Simulation summary

Rb2NaNbOF5 (I4mm), neutral F vacancy (4-fold site), 30-atom cell by HSEsol (remark: doubtful: the average over energy may be far from the value at the Fermi level itself, and can even change the other way) -> density of states N(E) averaged over approximately EF ± 0.4 eV 0.206 states/eV per atom
Ba-Ca compound Ba4Ca5 (I4/mmm, No. 139), Sr_Ba center, sublattice concentration 1/12 by HSE -> ΔE_sub -0.02 eV
Sn2Ni4SeS5 (Cm) by GGA-PBEsol -> mass per unit volume 5.900 g cm⁻³, ⟨dNN⟩ 2.307 angstrom, lattice constant a 11.91 angstrom, lattice parameter b 6.727 angstrom, unit-cell parameter c 4.998 angstrom, conventional-cell β 90.76 °
Ta-Mn-Ru compound Ta3MnRu2, (110) slab, approximately 9 Å thick, with Fe on the outermost Mn sites by HSE (remark: doubtful) -> density of states N(E) averaged over approximately EF ± 0.2 eV 0.367 states/eV per atom
Ir-Co compound Ir8Co (I4/mmm, No. 139), Co_Ir^0 center (next to 2 Co and 10 Ir), 27-atom host supercell, Ir-rich regime by r²SCAN -> ΔEf -0.82 eV
manganese gold oxide MnAuO3 (P21/m, No. 11), (100) surface plane, 4.4 Å thin film by r²SCAN+rVV10 (remark: not the ground state; doubtful: it includes the strain energy of another functional's geometry) -> surface energy per unit area 0.73 J/m2
cadmium mercury sulfide CdHgS2 (Pmc21, No. 26) by HSE -> calculated electronic band gap 1.27 eV
Ti2InN MAX phase, Gd_In center, sublattice concentration 1/8 by PBEsol+U+SOC -> density of states N(E) averaged over approximately EF ± 0.4 eV 0.617 states/eV per atom, net spin magnetization integrated over the cell 8.602 μ_B, largest local magnetic moment (spin contribution) 7.034 μ_B, maximum magnitude of the site-projected orbital moment 0.010 μ_B
Li3TaSSe3 (R3m), As substituting for Se, 1 in 12 by r²SCAN -> ΔE_sub 2.73 eV
hafnium tantalum carbide Hf5TaC2 (P3m1, No. 156), H_i^0 center, supercell of 32 atoms by r²SCAN -> max. displacement of host atoms 0.057 angstrom
At2Br (C2, No. 5), isolated sheet, 3 ML by HSE06+D3(BJ) -> electron effective mass 0.60 mₑ
palladium selenide Pd3Se (Cmcm, No. 63), (100) surface plane, 11.5 Å thin film by optB88-vdW -> density of states N(E) averaged over approximately EF ± 0.2 eV 0.618 states/eV per atom
V-Ru-Ir compound V4Ru4Ir5 (I4/m, No. 87), (100) surface plane, 14.5 Å thin film by r²SCAN -> work function 4.62 eV
Hf2CuZn6 (P-3m1), (10-10) surface, 9.2 Å film by GGA-PBEsol -> surface energy per unit area 1.57 J/m2
MgCrGaS4 (Imma) by evGW0@r²SCAN -> calculated largest energy gap near the Fermi level 1.993 eV, calculated ε(lowest unoccupied) − ε(highest occupied) 1.993 eV
Cr-Rh compound CrRh3 (P63/mmc, No. 194), (0001) surface plane, 6.3 Å thin film by mBEEF (remark: doubtful) -> work function 4.97 eV
TiWSi (Pnma), (001) surface, 8.0 Å film by LDA -> work function 4.44 eV
Zr3Se4Te2, sheet by HSE -> electron affinity (EA) 4.88 eV
Ta-Co compound Ta2Co (I4/mcm, No. 140), (100) surface plane, 12.1 Å thin film by HSE -> calculated electronic band gap 0.00 eV; vs experimental value: bulk Ta2Co (C16, I4/mcm): band gap = 0 eV (a metal, no gap)
TaMnB4 (P6/mmm), Cr substituting for Mn, 1 in 8 by r²SCAN -> density of states N(E) averaged over approximately EF ± 0.4 eV 0.228 states/eV per atom, net spin magnetization integrated over the cell 0.035 μ_B, largest local magnetic moment (spin contribution) 2.704 μ_B
GaAl2B2P3N2 (Imm2, No. 44) by r²SCAN -> mass per unit volume 3.349 g cm⁻³, ⟨dNN⟩ 1.899 angstrom, lattice constant a 3.270 angstrom, lattice parameter b 16.93 angstrom, unit-cell parameter c 4.769 angstrom, mean nearest-neighbour distance of N 1.859 angstrom
K2BC3N3 (Fdd2, No. 43) by HSE -> formation energy from the elements -0.22 eV atom⁻¹
gallium aluminum phosphide Ga5Al3P8 (Pmm2, No. 25), V_Al^0 center (site 1 of 2), supercell of 32 atoms by GGA-PBEsol -> average displacement of first-nearest-neighbor atoms away from the defect site -0.209 angstrom, max. displacement of host atoms 0.323 angstrom
Pb3Se2Te (P-3m1, No. 164) by GGA-PBEsol -> calculated electronic band gap 0.34 eV
indium aluminum arsenide In3AlAs4 (P3m1, No. 156), (11-20) surface plane, 10.5 Å thin film by HSE -> ⟨dNN⟩ 2.554 angstrom, film thickness t from the outermost nuclear positions 9.115 angstrom, minimum distance between any two atoms 2.408 angstrom
Ca-Au-Cu compound CaAuCu4 (F-43m, No. 216), N_i^0 center, supercell of 24 atoms by r²SCAN -> density of states N(E) averaged over approximately EF ± 0.4 eV 0.329 states/eV per atom
TiBr2, V substituting for Ti in a sheet, 25% V by TASK (remark: doubtful: the cells may be in different spin or electronic states, so their differences needn't come from the stated change) -> net spin magnetization integrated over the cell 3 μ_B, largest local magnetic moment (spin contribution) 2.624 μ_B
Pb2ClF5 (I4mm, No. 107) by HSE -> formation energy from the elements -1.95 eV atom⁻¹
WMoSe2Te2 (P-3m1, No. 164), Nb_W center, sublattice concentration 1/6 by optB88-vdW (remark: doubtful: it includes the strain energy of another functional's geometry) -> ΔE_sub -1.22 eV
Mg-Mn-Pt compound Mg5MnPt6 (Immm, No. 71), V_Pt^0 center (next to 6 Mg, 2 Mn and 4 Pt), supercell of 24 atoms by r²SCAN -> average displacement of first-nearest-neighbor atoms away from the defect site -0.021 angstrom, max. displacement of host atoms 0.096 angstrom
Mg-Zn compound Mg5Zn (R32, No. 155), (10-10) surface plane, 4.6 Å thin film by r²SCAN -> density of states N(E) averaged over approximately EF ± 0.2 eV 0.539 states/eV per atom
scandium palladium silicide ScPdSi (P31m, No. 157), V_Pd^0 center, pure-element reservoirs, 27-atom supercell by BEEF-vdW (remark: doubtful: it includes the strain energy of another functional's geometry) -> ΔEf 2.60 eV